Simulation summary

formula	space group	system	theory	remark	result
tetragonal Ni₂HfSi₂	I4/mmm, tetragonal	cadmium substituting for nickel, 1 out of 10	r2SCAN+rVV10	-	energy of substitution 2.94 eV
monoclinic NiRhY₃	P2₁/m, monoclinic	-	PBEsol	-	density of electronic states g(E) within roughly 0.2 eV on either side of the Fermi level 0.802 states/eV per atom; G_Hill 20.60 GPa; E_VRH 56.56 GPa; Poisson's ratio (Voigt–Reuss–Hill average) 0.372; aggregate compressional wave velocity VP 3.976 km/s; polycrystalline shear wave velocity 1.792 km/s
cubic RhRuTi₂(110) slab	Fm3̄m, cubic	film 6.5 angstroms in thickness	vdW-DF3-opt1	doubtful: it includes the strain energy of another functional's geometry	surface energy per unit area 2.35 J m-2
orthorhombic Cr₂CaB₆	Immm, orthorhombic	-	HSE06	-	volume 9.0 Å³ per atom
In5Ga3Se7S	P1	-	HSE06+D3(BJ)	-	computed maximum gap around the Fermi energy 1.365 eV; computed gap between the highest occupied and lowest unoccupied levels 1.365 eV
orthorhombic Al₅In₂AsSb₆	Imm2, orthorhombic	neutral indium-on-aluminum antisite (site 2 of 5), 28-site supercell, all Δμ = 0 relative to the elemental phases	PBEsol	-	energy of formation 0.14 eV
tetragonal ZnPt₆W	P4/mmm, tetragonal	-	AM05	-	density of electronic states g(E) within roughly 0.4 eV on either side of the Fermi level 0.575 states/eV per atom
Ba3InS4Cl	I4/mcm	-	r2SCAN+D3(BJ)	-	computed maximum gap around the Fermi energy 3.311 eV; computed gap between the highest occupied and lowest unoccupied levels 3.311 eV
L12 SnPd₃	Pm3̄m, cubic	molybdenum substituting for tin, 1 out of 8	r2SCAN0	doubtful	M_tot per cell 2 Bohr magnetons
orthorhombic BiIn₂Se₄	Imma, orthorhombic	lead substituting for indium (6-fold site), 1 out of 8	OFR2	doubtful: it includes the strain energy of another functional's geometry	energy of substitution -0.19 eV
trigonal W₃Nb₄C₃N₄	P3m1, trigonal	-	HSEsol	-	density of electronic states g(E) within roughly 0.4 eV on either side of the Fermi level 0.147 states/eV per atom
orthorhombic Nb₃Ta₅Si₆	Amm2, orthorhombic	-	r2SCAN	-	average distance from Ta to its 10 nearest neighbors 2.782 Å
tetragonal Pd₈Te	I4/mmm, tetragonal	-	r2SCAN	-	a-axis length 8.318 Å; unit-cell edge length c 4.052 Å; theoretical density 11.60 g/cc; ⟨dNN⟩ 2.760 Å; shortest interatomic distance 2.757 Å
Zn3Sb2	P-1	(100) surface, 8.4 Å film	PBEsol	-	ionization potential 4.34 eV
LiAg3Cl4	I-42m	S substituting for Cl, 6.25% S	TASK	doubtful	M_tot per cell 1.005 Bohr magnetons; maximum site-projected spin moment 0.291 Bohr magnetons
rhombohedral Ga₂O₃	R3m, rhombohedral	tin substituting for gallium (5-fold site), 1 out of 14	MACE-MPA-0 (machine-learned potential)	-	energy of substitution 1.83 eV
tetragonal Cu₁₀ZrHf₅	I4mm, tetragonal	-	MACE-MPA-0 (machine-learned potential)	-	volume 15.7 Å³ per atom
Ba2In5Ga3	P-4m2	-	BEEF-vdW	-	density of electronic states g(E) within roughly 0.4 eV on either side of the Fermi level 0.319 states/eV per atom
monoclinic Cd₂Si₂P₃As	C2, monoclinic	-	PBEsol	-	G_Hill 38.21 GPa; E_VRH 98.66 GPa; Poisson's ratio (Voigt–Reuss–Hill average) 0.291
TaZr₃Se₈	-	neutral missing selenium atom (site 3 of 4) in a sheet, 36-atom host supercell	HSE06	doubtful	E_vac − EF 4.92 eV
tetragonal Fe₂EuP₂(101) slab	I4/mmm, tetragonal	film 10.6 angstroms in thickness	PBEsol	-	density of electronic states g(E) within roughly 0.2 eV on either side of the Fermi level 1.216 states/eV per atom; spin polarization near the Fermi level 39.06 %; maximum site-projected spin moment 6.675 Bohr magnetons
orthorhombic Al₆Ru	Cmcm, orthorhombic	palladium substituting for aluminum (site 3 of 3), 1 out of 24	PBEsol	-	density of electronic states g(E) within roughly 0.4 eV on either side of the Fermi level 0.278 states/eV per atom
tetragonal La₂SrBaF₁₀	I4/mmm, tetragonal	-	PBEsol+D3	doubtful: it includes the strain energy of another functional's geometry	E_mix (ref. BaLaF₅ and SrLaF₅, both P4/mmm) 3.176 meV/atom
Na4FeO3	Cc	neutral O vacancy (site 1 of 3), 32-atom cell	HSE06	doubtful: the moment doesn't fit the electron count, so bands are partly filled on this k-mesh	computed maximum gap around the Fermi energy 0.905 eV; computed gap between the highest occupied and lowest unoccupied levels 0.000 eV; M_tot per cell 15 Bohr magnetons; maximum site-projected spin moment 3.407 Bohr magnetons